When CdSnAsSb [I2_12_12_1] is calculated with DFT (PBEsol), the formation energy is -0.02 eV per atom.

When Sr2BaCd [P4mm] is calculated with SevenNet-0 (machine-learned potential), the elastic constant C44 is 5.94 GPa, the Poisson's ratio (Hill average) is 0.317, the longitudinal speed of sound in a polycrystal is 2.441 km/s, the transverse speed of sound in a polycrystal is 1.264 km/s and the elastic Debye temperature is 117.2 K.